Formula & Space group & System & Method & Remark & Result \\
\hline
W at the Cu(111)/β-Si$_{3}$N$_{4}$(0001) coincidence interface & - & one solute atom per 0.50 nm², matched at 9:1 surface cells, rotated by 0°, Si3N4 strained by -0.3% and -0.3% & r2SCAN & this method missed its lab check; an idealized interface, with no sites tried inside the Si3N4; the fracture surfaces are metastable; the conductor would break within itself first; holds only for this coverage, as the guest rebuilds the face; includes a transfer of charge that parted faces wouldn't have & Rice-Wang strengthening energy per solute atom (positive = strengthening, negative = embrittling), solute remaining on the Si$_{3}$N$_{4}$ surface -0.88 eV; solute effect on work of separation, ΔW$_{sep}$ per unit area, solute on the Si$_{3}$N$_{4}$ cleavage surface -0.28 J m-2 \\
Ti$_{2}$CN & I4$_{1}$/amd, No. 141 & one Cl atom captured by the N monovacancy, Cl next to 6 Ti and 8 C and 4 N, including the vacancy's formation, Cl taken from HCl with release of H2, removed N referred to the pure element & RPBE on rescaled r2SCAN geometries & not checked against measurements & dissolution energy neglecting zero-point vibrations 4.04 eV; energy of solution corrected for zero-point vibrations using r2SCAN frequencies 4.06 eV \\
O vacancy near the a-Al$_{2}$O$_{3}$/ZnO(11-20) interface & - & 0.5 Å into the ZnO from interface 1 & HISS & one site in one model; shallow levels aren't counted & charge state with minimum formation energy at the ZnO VBM 2 e; favored charge state under n-type-limit conditions, E$_{F}$ = E$_{C}$ of ZnO 0.00 e \\
bare (0001) β-Si$_{3}$N$_{4}$ & - & surface N atom (bonded to 2 Si, and to Si of the adsorbate; 0.2 Å below the adsorbate-free surface's top heavy atom; one of 2 alike) beside reacted Si2Cl6 (split into Cl4Si2 (on N and Si) and 2 × Cl (on Si)), coverage 0.67 per nm² & r2SCAN on r2SCAN+rVV10 geometries & the surface is metastable, as it has a lower form; other products may be lower & ground-state QTAIM charge of N -2.27 e; Bader charge of N with the core hole (hole charge included) -1.71 e \\
MgO (magnesia) & Fm-3m, No. 225 & Pt atom occupying a Mg lattice site (Pt$_{\mathrm{Mg}}$), net spin 0 μB at charge +2 and 1 μB at charge +1 & HSE06 & the carrier changes its orbital on the way; from an extrapolated curve; such barriers missed their lab check, and real ones can be far lower & electron capture barrier E$_{b}$ (classical, CCD, initial charge state q = +2) 0.68 eV \\
N vacancy plus Cl close to the interface between Si$_{3}$N$_{4}$ and a polar face of Al$_{0.25}$Ga$_{0.75}$N & - & 1.2 Å into the amorphous Si3N4 from interface 1, the metal face, (0001), of Al0.25Ga0.75N against Si3N4 & HSE06 & one site in one model; shallow levels aren't counted; includes a wider rearrangement of the stack & charge state with minimum formation energy at the Al$_{0.25}$Ga$_{0.75}$N VBM 2 e; favored charge state under n-type-limit conditions, E$_{F}$ = E$_{C}$ of Al$_{0.25}$Ga$_{0.75}$N 0.00 e \\
unsupported (111) nanosheet comprising 6 cationic layers of orthorhombic Pca21-HfO$_{2}$ & - & polar axis c, with 1 × (OH⁻ added on the positive face and H⁺ added on the negative face), doped with 1 La for Hf and 1 interstitial H per 45 Å² cell, dopants in the outermost cation layer at the polarization's negative face & r2SCAN+rVV10 & not checked against measurements & dissolution energy of hexagonal La$_{2}$O$_{3}$ together with H$_{2}$O (displaced host cations form monoclinic HfO$_{2}$) -1.893 eV per La \\
gaseous MoO2Cl2(AsH3) & - & name: (arsine)dichlorodioxomolybdenum & G0W0@ωB97X-D3(BJ)//ωB97X-D3(BJ) & not checked against measurements & binding energy of occupied level 7, counted from the highest, with levels of like energy grouped 12.7 eV; binding energy of occupied level 8, counted from the highest, with levels of like energy grouped 13.6 eV; binding energy of occupied level 9, counted from the highest, with levels of like energy grouped 14.1 eV; binding energy of occupied level 10, counted from the highest, with levels of like energy grouped 14.2 eV; binding energy of occupied level 11, counted from the highest, with levels of like energy grouped 14.3 eV; binding energy of occupied level 12, counted from the highest, with levels of like energy grouped 14.4 eV \\
amorphous gallium zinc oxide with an atomic Ga:Zn ratio of 5:1 & - & Zn atom (bonded to 4 O; 3.16 Å from the defect) at interstitial H (charge -1; as a hydroxyl; nearest metals Ga at 2.3 Å, Zn at 2.4 Å, Ga at 2.6 Å, Ga at 3.1 Å and Zn at 3.2 Å) & r2SCAN & such values missed their lab check; a learned potential made the glass; metals trap two of the electrons & ⁶⁷Zn quadrupole coupling constant (C_Q) 21.4 MHz; electric field gradient asymmetry parameter 0.54 \\
amorphous indium gallium oxide with an atomic In:Ga ratio of 3:1 & - & O atom (bonded to 4 In; 3.00 Å from the defect) at an O vacancy (charge 0; the missing O was bonded to 4 In; nearest metals In at 1.7 Å, In at 2.3 Å, In at 2.6 Å, In at 2.7 Å and Ga at 2.9 Å) & r2SCAN & such values missed their lab check; a learned potential made the glass; it may ionize in a larger cell & ¹⁷O QCC (C_Q) 2.98 MHz; electric field gradient asymmetry parameter 0.55 \\
amorphous oxide with a metal composition of In:Ga:Zn = 1:1:4 & - & O atom (bonded to 1 In, 1 Ga and 1 Zn; 3.23 Å from the defect) at an O vacancy holding one H (charge +1; as H on metal; the missing O was bonded to 2 In and 2 Zn; nearest metals In at 1.9 Å, Zn at 2.0 Å, Zn at 2.2 Å, In at 3.0 Å and Ga at 3.0 Å) & LAK on r2SCAN geometries & such values missed their lab check; a learned potential made the glass & ¹⁷O QCC (C_Q) 3.33 MHz \\
amorphous oxide with a metal composition of In:Ga:Zn = 4:2:3 & - & Zn atom (neighbours O at 1.88, 1.93 and 2.01 Å; nearest metal In at 2.66 Å; 1.86 Å from the defect) at an O vacancy holding one H (charge 0; as H on metal; the missing O was bonded to 2 In and 1 Zn; nearest metals Zn at 1.9 Å, In at 1.9 Å, In at 2.9 Å, In at 2.9 Å and Ga at 3.2 Å) & r2SCAN & not checked against measurements; a learned potential made the glass; the isotropic part lacks core polarization; this form is never the stable one in HSE06 & isotropic HFCC of ⁶⁷Zn 176 MHz; ⁶⁷Zn hyperfine principal value (smallest in magnitude) 163 MHz; intermediate-magnitude principal component of the zinc-67 hyperfine interaction 166 MHz; largest-magnitude principal value of the ⁶⁷Zn hyperfine tensor 201 MHz \\
initial complex of TiH$_{3}$Cl with SiH$_{4}$ on the gas-phase ligand-exchange pathway to TiH$_{4}$ + SiH$_{3}$Cl & - & singlet & PBE0-D3(BJ)//ωB97X-D3(BJ) & not checked against measurements & enthalpy at 298 K with respect to the infinitely separated reactants -45.6 kJ/mol \\
amorphous oxide with a metal composition of In:Ga:Zn = 1:4:1 & - & O atom (neighbours Ga at 1.83 Å (which has 4 O), Ga at 1.92 Å (4 O), Ga at 2.15 Å (5 O)), defect-free, quenched sample 2, 1 eV broadening, energy scale calibrated to ZnO's measured peak & r2SCAN with half a core hole & not checked against measurements; a learned potential made the glass & O K-edge absorption intensity at the top of peak 1 of 3 (as a cross section) 0.99 Mb; σ$_{abs}$ at O K-edge peak 2 of 3 1.29 Mb; σ$_{peak}$ (O K-edge XAS, peak 3 of 3) 0.84 Mb \\
clean W(110) surface & - & Co atom (in C11H10Co2O5; bonded to 5 C and Co, and to W of the surface) of the adsorbed product of the step CCTBA → CO* + C11H10Co2O5* (CCTBA dissociates at its Co-C bond), coverage 0.88 per nm² & r2SCAN ΔSCF on r2SCAN+rVV10 geometries & its lab check passed, but had no case like this; its calibration, in a metal, may not carry over; the product may have lower forms; less sure for a transition metal in a compound & Co 2p3/2 binding energy (referenced to the Fermi level, calibrated to one measured line) 779.31 eV \\
formation of IrOCl₃ and N₂ from IrCl₃ and N₂O by gas-phase O-atom transfer & - & - & PW6B95-D3(BJ)//ωB97X-D3(BJ) & the same calculation in ωB97M-V missed its lab check on transition metals' reaction enthalpies; strong spin-orbit coupling is left out & enthalpy of reaction at 298 K -179.0 kJ/mol \\
α-cristobalite SiO2(101) with 4.9 single silanols per nm² & - & band of the bend of CH bonded to two C and Ru (mixed with the C-C stretch of CH3 bonded to C; C-C stretch of CH2 bonded to C and Ru; the higher in wavenumber of 2 such; one mode per cell) at the reacting site after the step O-H* + Ru(EtCp)(dmpd) → O-Ru(dmpd)* + EtCpH (dmpd = 2,4-dimethylpentadienyl), 1.6 nm² cell & PBEsol & not checked against measurements; the product may have lower forms; rough, from few k-points & sum of the two in-plane components of the infrared intensity per cell 0.3 km/mol \\
VSi2 & P6222 & free-standing 0.41 nm thick (10-11) film, 9 atomic layers, both faces Si-terminated and cut 0.60 Å above the next Si layer & RPBE on rescaled r2SCAN geometries & not checked against measurements & energy ΔE above the bulk crystal at T = 0 K with diamond-phase Si as the reservoir for atoms in excess of stoichiometry 0.704 eV per atom; excess energy per unit nominal surface area at 0 K with diamond-structure silicon as the reference for surplus atoms 1.80 J m-2 \\
SiH3SiHSiH3 adsorbed on Si-terminated C54-TiSi2(111) precovered with 3.9 (Cp) per nm² & - & 1.82 nm² cell & optB88-vdW//rev-vdW-DF2 & the same calculation in rev-vdW-DF2 missed its lab check on clean surfaces; the layer rearranges into a higher form than its reference, and a lower one may exist; the layer has a lower arrangement that the search missed; the clean surface's cell may differ in width & ΔΔE_ads vs. clean surface (positive = weaker binding) 1.68 eV \\
beta-gallia & - & S–Fe complex (S$_{\mathrm{O}}$–Fe$_{\mathrm{Ga}}$), in its lowest form at each charge & HSE06 & the supercell may bias an open shell's anisotropy; not checked against measurements & rate of change of formation energy with (001) in-plane biaxial tensile strain at charge 0 -130 meV/%; strain coefficient of the formation energy for uniaxial stress along [100], tension positive, charge state q = 0 -10 meV/% \\
Pt(CH$_{2}$)(CH$_{3}$)(CO)$_{2}$(ads) on Pt(111) & - & - & r2SCAN+rVV10//rev-vdW-DF2 & the same calculation in rev-vdW-DF2 missed its lab check; a bond is so stretched that an adsorbate may be little more than its pieces; a ligand is bound by another atom than usual & formation energy referenced to solid Pt and gas-phase CH$_{4}$, H$_{2}$O and H$_{2}$ 3.80 eV \\
Ru(0001) with a (2×2) O adlayer at quarter-monolayer coverage in hcp hollows & - & band of the wag of CH2 bonded to C and Ru (mixed with the bend of CH bonded to two C and Pt; one mode per cell) at the reacting site after the step Pt(MeCp)Me3 → C9H15Pt* + H* (Pt(MeCp)Me3 dissociates at a C-H bond of the ring's methyl), 1.0 nm² cell & PBEsol & not checked against measurements; the product may have lower forms & surface-normal component of the infrared intensity per cell 0.5 km/mol \\
CH$_{2}$CO* → CH$_{2}$C* + O* on the Ni/Si-terminated NiSi(010) surface (lattice parameters b < a < c) & - & - & harmonic transition-state theory on RPBE//rev-vdW-DF2 & - & log10(k$_{1}$/s⁻¹), forward step, T = 200 °C -2.0; log10(k$_{1}$/s⁻¹), forward step, T = 300 °C 0.7; log10(k$_{1}$/s⁻¹), forward step, T = 400 °C 2.6; log10(k$_{rev}$/s⁻¹) at 300 °C, per site at unit coverages -6.9; log10 of the reactive sticking coefficient at 300 °C -3.9 \\
CCCHCO* dissociation into CHCC* and CO* on Rh(100) & - & - & rev-vdW-DF2 & not checked against measurements & reaction energy at infinite separation of the adsorbed species -0.37 eV \\